- HfTi3O8 (C222), neutral O vacancy (site 1 of 3), 36-atom cell, from the pure elements: r2SCAN meta-GGA defect formation enthalpy ΔHf 5.99 eV